First-principles data

Task: estimate the optB88-vdW//rev-vdW-DF2 result for the step Al(N,N'-dimethylacetamidinate)I2* → AlI2* + N,N'-dimethylacetamidinate* on Al-terminated NiAl(100) (Me-amd: N,N'-dimethylacetamidinate) (remark: this method puts whole depositions too far uphill; a bond is so stretched that an adsorbate may be little more than its pieces; an adsorbate has partly split).
Answer: reaction energy (each species adsorbed separately) 0.13 eV

Task: estimate the HSE06 hybrid DFT result for the Cu_i–Ga_Al complex in alpha-aluminum(III) oxide (charge +3, spin 1, about C1 symmetry, nucleus: O with 1 Cu at 1.92 Å and 4 Al at 1.92 to 2.12 Å, 1.92 Å from the atom with the most spin).
Answer: net p spin on the atom (in its PAW sphere) 0.139 electrons